When hole carriers in InOCl (No. 59) is calculated with r²SCAN+SOC, the thermopower S with 1e+18 carriers/cm³ at 900 K is 825 uV/K, the thermopower S with 1e+19 carriers/cm³ at 900 K is 627 uV/K, the thermopower S with 1e+20 carriers/cm³ at 900 K is 428 uV/K and the thermopower S with 1e+21 carriers/cm³ at 900 K is 229 uV/K.